adsorbed F atom on Ir(111) by rev-vdW-DF2 (remark: this method missed its lab check) => E_ads (negative if bound) -3.64 eV, formation energy relative to HF(g) and H2(g) 0.25 eV
dissociative electron capture by Si(OH)3 in the gas phase giving Si(OH)2 + OH⁻ by CCSD(T)//ωB97X-D3(BJ) (remark: not checked against measurements) => thermochemical threshold at 0 K 1.61 eV
the gas-phase dissociation WFCl⁻ → WCl⁻ + F by ωB97M-V//ωB97X-D3(BJ) (remark: not checked against measurements; a ground state's spin is unsure) => ΔE of dissociation at 0 K 6.10 eV
(101)-oriented alpha-cristobalite SiO2 with 4.9 surface NH2 sites per nm², band of the N-H stretch of NH2 bonded to Hf and Si (the higher in wavenumber of 2 such; one mode per cell) at the reacting site after the step N-H* + HfCl4 → N-HfCl3* + HCl, supercell cross-section 1.6 nm² by DFT (PBEsol) (remark: one of several forms of this termination; the product may have lower forms) => average bond length for the stretching mode 1.027 angstrom
elementary step SiH2* + * → SiH* + H* on Mo5Si3(110) with Si termination by optB88-vdW//rev-vdW-DF2 (remark: the same calculation in rev-vdW-DF2 missed its lab check) => barrier height from the adsorbed reactant to the transition state 0.39 eV
Al-doped m-ZrO2 (P21/c), 12.5 cat% Al, with 3.12% compensating O vacancies, zero stress, one Zr28Al4O62 special quasirandom structure (SQS) by DFT (r2SCAN) (remark: not checked against measurements) => tr(ε_∞)/3 4.64
splitting of WI(g) into atomic tungsten and atomic iodine by ωB97M-V//ωB97X-D3(BJ) (remark: not checked against measurements; includes a large, rough spin-orbit shift; a ground state's spin is unsure) => ΔE_diss(0 K) 2.87 eV
single gas-phase pair of neutral Ar and Ga atoms, lowest state found, head-on (180° c.m. scattering), c.m. energies by scalar-relativistic ωB97M-V (remark: not checked against measurements) => apsis of the collision at 1000 eV 0.513 angstrom, apsis of the collision at 3000 eV 0.3409 angstrom